Computed values

bare GaN(10-10), N atom (bonded to 2 C and Ti; one of 2 alike) of intact adsorbed Ti(NMe2)4, coverage 1.01 per nm²; r2SCAN on r2SCAN+rVV10 geometries (remark: partly dissociated, with a bond stretched by over 18%); ground-state QTAIM charge of N: -1.22 e; atoms-in-molecules (AIM) charge on N with the core vacancy present and its charge counted: -1.18 e; Bader electrons gained by the adsorbate upon core-hole creation (overestimates the charge transfer): 0.27; peak-to-peak variation of the initial-state nitrogen 1s shift among like atoms: 0.14 eV
H loss from SiH3Cl* to give SiH2Cl* and H* on the Si-terminated (10-12) facet of TaSi2 already carrying 6.5 I adatoms per nm², supercell area of 1.53 nm²; rev-vdW-DF2 (remark: this method missed its lab check on clean surfaces' barriers; the barrier may be far too high, as the path may not begin at the reactant's lowest pose; the surface itself rearranges; the layer rearranges into a higher form than its reference, and a lower one may exist; the search may have missed a lower arrangement of the layer; getting through the layer probably has a higher barrier; it binds differently on the clean surface); change in apparent activation energy relative to the clean surface, both measured from the gas phase: 1.63 eV
Mo in Im-3m, Sc migration by the vacancy mechanism, on Mo's site, paired with a vacancy of Mo; r²SCAN (remark: not checked against measurements); 3D migration barrier: 1.41 eV; highest transition-state energy among the impurity hops, referenced to the ground-state impurity–vacancy complex: 0.73 eV; solute–vacancy binding enthalpy at 0 K (positive when the pair is bound): 0.10 eV
H interstitial near the interface between HfO2 and In-terminated InAs(001), 2.1 Å into the InAs from interface 1, the upper cation-terminated (001) face of InAs against HfO2, bonded to 1 As at charge +1, bonded to 1 In at charge -1; HSE06 (remark: one site in one model; one charge is only metastable; this method missed its lab check; includes rebonding); vertical CTL from q = 0 to q = +1 with respect to the InAs VBM: 0.81 eV; E(q = +1, geometry of q = 0) − E(q = +1, relaxed geometry): 0.37 eV; mass-weighted distortion ΔQ (+1/0): 14.4 amu^½ Å
interstitial O in amorphous In-Ga oxide (In:Ga = 1:1), at a site where it rests at charge 0 as a peroxide ion, with O bonded to Ga at 1.89 Å, In at 2.21 Å, and O bonded to In at 2.15 Å, Ga at 2.27 Å, In at 2.37 Å, Fermi level at the conduction band minimum, against ½O2; HSE06 (relaxed in HSE06) (remark: a learned potential made the glass; not checked against measurements, and a related check on crystals missed; one site in one model); E_form, charge state -1: 0.21 eV; E_form, charge state -2: -1.09 eV
surface reaction CH3CH(CH3)NCHCNC(CH3)CH3_ads → CH3CH(CH2)NCHCNC(CH3)CH3_ads + H_ads on CoSi2(110), Co/Si termination; harmonic transition-state theory on optB88-vdW//rev-vdW-DF2 (remark: the same calculation in rev-vdW-DF2 missed its lab check on barriers); log10 of the rate constant of the forward reaction in s⁻¹ at 200 °C: 2.6; log10 of the rate constant of the forward reaction in s⁻¹ at 300 °C: 4.3; log10 of the rate constant of the forward reaction in s⁻¹ at 400 °C: 5.4; log10 of the backward rate constant in site⁻¹ s⁻¹ at 300 °C and unit coverages: 4.6
Al7BN8 in Cm, No. 8, nickel incorporated on the boron sublattice, chemically ordered alloy, growth conditions giving the lowest formation energy, Δμ(Ni) = 0 eV, Δμ(B) = -1.72 eV with respect to elemental Ni and B; r2SCAN with HSE06 band edges (remark: the host itself is unstable; the chemical potentials are unsure; not converged with the cell's size; not checked against measurements); E_f(q = +1, E_F = E_VBM): -0.23 eV; E_f(q = 0, E_F = E_VBM): 0.33 eV; E_f(q = -1, E_F = E_VBM): 2.44 eV; E_f(q = -2, E_F = E_VBM): 6.66 eV; E_f(q = -3, E_F = E_VBM): 12.20 eV; formation energy (E_F = E_g/2): -0.10 eV
a free-standing (211) film of 5 cation layers cut from antipolar orthorhombic (Pbca) ZrO2, indexed on a 10.1 × 5.3 × 5.1 Å cell, with 4 × (O replaced by NH) on each face per 91 Å² cell; r2SCAN+rVV10 (remark: not checked against measurements); surface stress f_xx (x along the 7.32 Å cell edge, tensile > 0): 3.21 N/m; surface stress σ_s perpendicular to the 7.32 Å cell vector (negative if compressive): 2.63 N/m; magnitude of the surface stress f_xy (x along the 7.32 Å cell edge): 0.10 N/m
the reaction SiH3N(C(CH3)(NCH3))(CH3)* → SiH2N(C(CH3)(NCH3))(CH3)* + H* on Ni/Si-terminated NiSi(010) (axes b < a < c); rev-vdW-DF2 (remark: not checked against measurements); energy of reaction with all species adsorbed separately: -0.87 eV
interstitial oxygen near the interface between amorphous Al2O3 and the underlying amorphous In3GaZn2O8, 2.9 Å from interface 2 inside amorphous Al2O3, coordinated by 2 Al + 1 In in the +2 charge state and by 2 Al + 1 Zn in the -2 state; HSE06 (remark: one site in one model; includes a wider rearrangement of the stack; the defect moves or rebonds away from this site; its depth differs with its charge; this method missed its lab check); effective correlation energy U_eff at charge state +1: 0.23 eV
amorphous 3:2:1 indium-gallium-zinc oxide, Ga atom (neighbours O at 1.82, 1.83 and 1.88 Å; H at 1.67 Å; nearest metal Ga at 2.78 Å; 1.67 Å from the defect) at an O vacancy holding one H (charge -1; as H on metal; the missing O was bonded to 2 In and 2 Ga; nearest metals Ga at 1.7 Å, Ga at 1.9 Å, In at 2.9 Å, In at 3.4 Å and In at 3.4 Å); LAK on r2SCAN geometries (remark: such values missed their lab check; a learned potential made the glass; it may ionize in a larger cell; metals trap two of the electrons, and in HSE06 such forms are almost never as stable as charge +1; includes a lasting rearrangement of the glass); ⁷¹Ga NMR quadrupolar coupling parameter C_Q: -23.3 MHz; asymmetry parameter of the nuclear quadrupole interaction: 0.60
gaseous Si(iPr)3, name: triisopropylsilicon; binary-encounter-Bethe (BEB) theory on G0W0 levels//ωB97X-D3(BJ) (remark: not checked against measurements); electron energy E_max at peak ionization cross section: 69 eV
gas-phase silylation reaction IrCl3 + SiHCl3 → Ir(SiCl3)Cl2 + HCl; r2SCAN-D4//ωB97X-D3(BJ) (remark: not checked against measurements; strong spin-orbit coupling is left out); enthalpy of reaction at 298 K: -79.8 kJ/mol
addition reaction MoO2Cl2 + GeH4 → Mo(GeH3O)(OH)Cl2 in the gas phase; ωB97X-D3(BJ); Hirshfeld partial charge on Mo in the reaction product: 0.75 e; Hirshfeld partial charge on Ge in the reaction product: 0.39 e
bare Ag(111) surface, ordered monolayer of the sulfonic acid C4H10O3S (R-SO3H → RSO3* + ½ H2, R = butyl), 3.97 molecules/nm², 2 per cell; rev-vdW-DF2; number of tail bonds in the gauche conformation: 0 per cell; average number of molecule–surface bonds: 3 per molecule; average length of the bonds between the molecule's oxygen and surface silver: 2.36 Å
InMe3 adsorbed on bare Re(0001), coverage 0.95 per nm², reacted: split into InCH3 (on Re) and 2 × CH3 (on Re), 2 In-C bonds opened; rev-vdW-DF2; shortest adsorbate–surface In–Re distance: 2.83 Å
interstitial F in amorphous Ga-Zn oxide (Ga:Zn = 5:1), mean over sites; HSE06 (relaxed in HSE06) (remark: a learned potential made the glass; not checked against measurements; a lower hop is often missed; one hop doesn't show how mobile it is); lowest energy barrier for one F jump between sites at charge state -1: 0.84 eV
amorphous In-Ga-Zn oxide (In:Ga:Zn = 5:1:6), O atom (bonded to 1 In, 1 Ga and 1 Zn; 1.92 Å from the defect) at interstitial H (charge +1; as a hydroxyl; nearest metals Zn at 2.4 Å, Ga at 2.5 Å, In at 2.7 Å, In at 2.7 Å and In at 3.0 Å); LAK on r2SCAN geometries (remark: such values missed their lab check; a learned potential made the glass; includes a lasting rearrangement of the glass; the sign means little, as η is near 1); ¹⁷O quadrupolar coupling constant C_Q: 3.14 MHz
reaction TaCp(NH)(CO)2* → TaCp(CO)2* + NH* on N-terminated ε-TaN(10-11); harmonic transition-state theory on optB88-vdW//rev-vdW-DF2 (remark: the same calculation in rev-vdW-DF2 missed its lab check on barriers; the barrier may be far too high, as the path may not begin at the reactant's lowest pose; only an estimate, as no saddle converged); log10 of the rate constant of the forward reaction in s⁻¹ at 200 °C: 5.7; log10 of the rate constant of the forward reaction in s⁻¹ at 300 °C: 7.0; log10 of the rate constant of the forward reaction in s⁻¹ at 400 °C: 7.9
amorphous indium-zinc oxide (1:2 In:Zn), In atom (bonded to 6 O; 2.84 Å from the defect) at an O vacancy holding two H (charge 0; as two H on metals; the missing O was bonded to 1 In and 3 Zn; nearest metals Zn at 1.8 Å, In at 1.8 Å, Zn at 2.2 Å, Zn at 2.7 Å and In at 3.2 Å); r²SCAN (remark: such values missed their lab check, which had only other elements; a learned potential made the glass); C_Q(¹¹⁵In): 232 MHz; asymmetry parameter of the nuclear quadrupole interaction: 0.49
protolytic cleavage of a ligand from TiBr4 by CH3C(O)OH yielding Ti(CH3C(O)O)Br3 and HBr in the gas phase; ωB97X-D3(BJ); d(Ti-Br) for the reacting bond of reactant 1: 2.30 Å; first-reactant Mayer bond order for the Ti–Br bond that undergoes reaction: 1.24; net charge on the Ti atom in reactant 1 by Hirshfeld partitioning: 0.30 e; R_H–O (reacting bond in reactant 2): 0.97 Å; MBO(H–O) for the reacting bond in the second reactant: 0.95
4H-SiC, beryllium-oxygen pair (Be_Si–O_i), 4H polytype, charge -2, on the Si site with 4 C at 1.89 to 1.90 Å, atom: Be with 1 O at 1.53 Å and 3 C at 1.86 to 1.87 Å, part of the defect; r2SCAN ΔSCF (remark: such values missed their lab check, which had only other elements); Be 1s core-level binding energy shift relative to substitutional Be on the Si site in charge state -2: -0.04 eV
Zn0.67Mg0.33O (wurtzite), In content 4.17% of cation sites, compensating cation vacancies 2.08% of cation sites, fully relaxed Zn29Mg16In2O48 supercell, one special quasi-random structure; r2SCAN+rVV10; effective coordination number of zinc: 4.0; average bond length l_av of Zn: 1.970 Å; effective coordination number of magnesium: 4.0; average bond length l_av of Mg: 1.967 Å; effective coordination number of indium: 4.1; average bond length l_av of In: 2.083 Å
amorphous In-Ga-Zn oxide (In:Ga:Zn = 10:1:1), O atom (neighbours Ga at 1.87 Å (which has 4 O), Ga at 1.88 Å (4 O), In at 2.07 Å (4 O)), defect-free, quenched sample 6; r²SCAN (remark: not checked against measurements; a learned potential made the glass); ΔE_B(O 1s, initial state) with respect to the pristine-film O average: 0.90 eV
monoclinic HfO2 in P21/c, Ba on Hf's site next to Nb on Hf's site, charge -2, spin 1/2, about C1 symmetry, nucleus: O with 1 Hf at 1.99 Å, 1 Nb at 1.99 Å and 1 Ba at 2.55 Å, 1.99 Å from the atom with the most spin; HSE06; smallest-magnitude principal value of the ¹⁷O hyperfine tensor: -7.55 MHz; ¹⁷O A-tensor eigenvalue of intermediate magnitude: 8.27 MHz; ¹⁷O A-tensor eigenvalue of largest magnitude: 10.5 MHz; core-polarization contribution to the ¹⁷O isotropic hyperfine coupling constant: 2.25 MHz
Ga2O3 in the amorphous phase, O atom (neighbours Ga at 1.79 Å (which has 4 O), Ga at 1.88 Å (5 O), Ga at 1.92 Å (6 O)), defect-free, melt-quenched sample 5, broadened by 1 eV, energy scale aligned to the experimental peak of ZnO; LAK with a full core hole on r2SCAN geometries (remark: such values missed their lab check; a learned potential made the glass); O K-edge absorption threshold (taken at a cross-section of 0.25 Mb): 532.97 eV; O K-edge XAS centroid (528–548 eV): 539.20 eV; 1st peak energy in O K-XANES (of 3 peaks): 536.0 eV; energy position of oxygen K-edge XANES peak 2 of 3: 539.3 eV; O K-edge absorption peak energy (3rd of 3 peaks): 542.4 eV
gaseous GaEt, name: ethylgallium; binary-encounter-Bethe (BEB) theory on G0W0 levels//ωB97X-D3(BJ) (remark: not checked against measurements); electron-impact TICS at 8 eV: 0.0934 Å²; electron-impact TICS at 10 eV: 0.643 Å²; electron-impact TICS at 12 eV: 1.13 Å²; electron-impact TICS at 15 eV: 2.37 Å²; electron-impact TICS at 20 eV: 4.64 Å²; electron-impact TICS at 30 eV: 7.58 Å²
OsAl in Pm-3m, Sc migration by the vacancy mechanism, starting from Sc on Os's site and a vacancy of Os, whose lowest pair has Sc moved to Al's site, rich limits set by the pure elements or spontaneous vacancies, ignoring other compounds; PBEsol on r2SCAN geometries (remark: the same calculation in r2SCAN missed its lab check; an upper bound; diffusion in real samples may be far faster); activation energy for diffusion including vacancy formation in the osmium-rich limit: 4.18 eV; activation energy for diffusion including vacancy formation in the aluminum-rich limit: 3.48 eV
bare Cu(110), C atom (in C6H5CoO; bonded to O and Co, and to 2 Cu of the surface) of the adsorbed product of the step CoCp(CO)2 → Co(C5H5)(CO)* + CO*, coverage 0.93 per nm²; RPBE ΔSCF on r2SCAN+rVV10 geometries (remark: its lab check passed, but had no case like this; the product may have lower forms); C 1s core-level binding energy relative to E_F (calibrated against one experimental peak): 285.57 eV
an O vacancy with added 2 H near the interface of SiO2 on the polar faces of 4H-SiC, 5.0 Å into the amorphous SiO2 from interface 1, the Si face, (0001), of 4H-SiC against SiO2; r²SCAN (remark: one site in one model; one charge is only metastable; the passivant doesn't stay bonded at the defect; the same calculation in HSE06 missed its lab check); position of the +4/+3 charge transition level relative to the valence-band maximum of 4H-SiC: -0.66 eV; position of the +4/+2 charge transition level relative to the valence-band maximum of 4H-SiC: -1.84 eV; position of the +3/+2 charge transition level relative to the valence-band maximum of 4H-SiC: -3.02 eV; position of the +2/0 charge transition level relative to the valence-band maximum of 4H-SiC: -0.55 eV; position of the +1/0 charge transition level relative to the valence-band maximum of 4H-SiC: -2.56 eV
amorphous indium-gallium oxide (1:2 In:Ga), Ga atom (bonded to 5 O; 2.47 Å from the defect) at interstitial H (charge +1; as a hydroxyl; nearest metals Ga at 2.3 Å, Ga at 2.5 Å, Ga at 2.6 Å, In at 2.8 Å and In at 2.9 Å); r²SCAN (remark: such values missed their lab check; a learned potential made the glass); ⁷¹Ga NMR quadrupolar coupling parameter C_Q: -15.5 MHz; asymmetry parameter of the nuclear quadrupole interaction: 0.70
amorphous indium-gallium oxide (1:5 In:Ga), O atom (of a hydroxyl; neighbours Ga at 1.87 Å (which has 4 O), Ga at 2.06 Å (5 O); H at 0.972 Å; 0.97 Å from the defect) at interstitial H (charge +1; as a hydroxyl; nearest metals Ga at 2.4 Å, Ga at 2.5 Å, Ga at 2.6 Å, Ga at 2.8 Å and Ga at 3.1 Å), 1 eV broadening, energies calibrated against the measured ZnO peak; r2SCAN with a full core hole (remark: not checked against measurements; a learned potential made the glass; includes a lasting rearrangement of the glass); O K-edge XANES peak height (absolute cross section, peak 1 of 3): 1.41 Mb; O K-edge XANES peak height (absolute cross section, 2nd of 3 peaks): 0.98 Mb; O K-edge NEXAFS cross section at the 3rd of 3 maxima: 0.44 Mb